(0001)-oriented rhombohedral V$_{3}$N$_{2}$ surface (No. 167), 9.4 Å film; r²SCAN; density of states within about 0.2 eV of the Fermi energy: 0.735 states/eV per atom
Rh2Pd3 (R-3m), (0001) surface, 11.1 Å film; HSE06; density of states within about 0.2 eV of the Fermi energy: 1.294 states/eV per atom
rhombohedral Hf$_{3}$SSe$_{2}$Te$_{3}$ (No. 146); LDA; density of states within about 0.2 eV of the Fermi energy: 0.189 states/eV per atom
monoclinic Nb$_{2}$V$_{2}$C$_{3}$ (No. 12); SOGGA; density of states within about 0.2 eV of the Fermi energy: 0.523 states/eV per atom
Pd$_{2}$AuBi, (110) slab, about 9 Å thick; HSE06 (remark: doubtful); density of states within about 0.2 eV of the Fermi energy: 0.354 states/eV per atom
MnRhCoZn (F-43m), (110) surface, 6.1 Å film; HSE06; density of states within about 0.2 eV of the Fermi energy: 0.370 states/eV per atom; spin polarization P close to the Fermi level: -23.74 %; max. atomic spin moment m$_{s}$: 4.201 μ_B
rhombohedral BaPt$_{2}$CuGa$_{4}$ (No. 166); r2SCAN-L; density of states within about 0.2 eV of the Fermi energy: 0.418 states/eV per atom
RhPt2Cu8 (C2/m), (100) surface, 12.7 Å film; r²SCAN; density of states within about 0.2 eV of the Fermi energy: 0.466 states/eV per atom
tetragonal Cd$_{4}$SnS$_{5}$ (No. 139); SOGGA; density of states within about 0.2 eV of the Fermi energy: 0.118 states/eV per atom
(10$\bar{1}$0)-oriented hexagonal Sc$_{3}$Pt$_{2}$Ag$_{3}$ surface (No. 189), 12.5 Å film; r²SCAN; density of states within about 0.2 eV of the Fermi energy: 0.619 states/eV per atom
(0001)-oriented trigonal Pt$_{2}$AuAg$_{3}$ surface (No. 164), 7.1 Å film; vdW-DF-cx; density of states within about 0.2 eV of the Fermi energy: 0.411 states/eV per atom
CrB-type LaGa; HSE06; density of states within about 0.2 eV of the Fermi energy: 0.583 states/eV per atom; ⟨v$_{F}$⟩: 2.595 10⁵ m/s
(10$\bar{1}$0)-oriented trigonal V$_{2}$Fe surface (No. 164), 14.0 Å film; LDA; density of states within about 0.2 eV of the Fermi energy: 0.936 states/eV per atom
(110)-oriented tetragonal Sc$_{2}$PdAg surface (No. 123), 14.1 Å film; vdW-DF3-opt2 (remark: doubtful: the k-mesh, or the interpolation on it, may be too coarse); density of states within about 0.2 eV of the Fermi energy: 0.842 states/eV per atom
(100)-oriented tetragonal TiPt$_{7}$ surface (No. 139), 3.9 Å film; LDA (remark: doubtful); density of states within about 0.2 eV of the Fermi energy: 1.242 states/eV per atom
(100)-oriented tetragonal ScPd$_{2}$Cu surface (No. 139), 4.0 Å film; BEEF-vdW; density of states within about 0.2 eV of the Fermi energy: 0.646 states/eV per atom
Y3CoTe (P21/m), (110) surface, 6.9 Å film; r²SCAN; density of states within about 0.2 eV of the Fermi energy: 1.008 states/eV per atom
ZrTa$_{8}$Nb$_{2}$, (001) slab, about 7 Å thick (on the ordered crystal's own axes), with W for the outermost Ta; r²SCAN; density of states within about 0.2 eV of the Fermi energy: 0.952 states/eV per atom
GaAl2PAs2 (Immm); HSE06; density of states within about 0.2 eV of the Fermi energy: 0.307 states/eV per atom
(100)-oriented tetragonal MoRh$_{2}$Co surface (No. 139), 3.8 Å film; PBEsol; density of states within about 0.2 eV of the Fermi energy: 1.353 states/eV per atom; max. atomic spin moment m$_{s}$: 0.000 μ_B
CrPt (P4/mmm); PBEsol (remark: not the ground state); density of states within about 0.2 eV of the Fermi energy: 1.063 states/eV per atom; ⟨v$_{F}$⟩: 3.614 10⁵ m/s; spin polarization P close to the Fermi level: 30.38 %; max. atomic spin moment m$_{s}$: 0.721 μ_B; vs observed: CrPt (CuAu (L1_0) type, P4/mmm): ordered moment = 2.24 μB (for Cr, 298 K, neutron diffraction)
YbCuAs2 (P4/nmm), (100) surface, 3.9 Å film; PBEsol; density of states within about 0.2 eV of the Fermi energy: 1.843 states/eV per atom
(010)-oriented orthorhombic BaPtZn$_{3}$ surface (No. 36), 12.0 Å film; PBEsol; density of states within about 0.2 eV of the Fermi energy: 0.502 states/eV per atom
(100)-oriented tetragonal VAu$_{3}$ surface (No. 129), 9.3 Å film; PBEsol; density of states within about 0.2 eV of the Fermi energy: 0.524 states/eV per atom
(110)-oriented tetragonal CaMgLaAg surface (No. 99), 5.3 Å film; PBEsol; density of states within about 0.2 eV of the Fermi energy: 0.986 states/eV per atom
(100)-oriented monoclinic Ta$_{4}$Mo$_{3}$ surface (No. 12), 10.1 Å film; r2SCAN+rVV10; density of states within about 0.2 eV of the Fermi energy: 0.775 states/eV per atom
(001)-oriented tetragonal Ni$_{4}$InSn$_{6}$ surface (No. 121), 9.4 Å film; PBEsol; density of states within about 0.2 eV of the Fermi energy: 0.569 states/eV per atom
TiAl2 (Pmmn), (010) surface, 5.6 Å film; r²SCAN; density of states within about 0.2 eV of the Fermi energy: 0.884 states/eV per atom
monoclinic La$_{2}$NiAu$_{2}$ (No. 12); vdW-DF3-opt2; density of states within about 0.2 eV of the Fermi energy: 0.586 states/eV per atom
cubic TiCu$_{2}$Ga (No. 225); HSE03; density of states within about 0.2 eV of the Fermi energy: 0.340 states/eV per atom; ⟨v$_{F}$⟩: 6.195 10⁵ m/s
Hf$_{3}$Zn$_{2}$In, (101) slab, about 12 Å thick ({301} on the underlying tetragonal axes), with Al for the outermost Zn; AM05; density of states within about 0.2 eV of the Fermi energy: 0.983 states/eV per atom
(110)-oriented tetragonal Sc$_{3}$Zn$_{2}$Ga surface (No. 123), 4.7 Å film; r²SCAN; density of states within about 0.2 eV of the Fermi energy: 1.199 states/eV per atom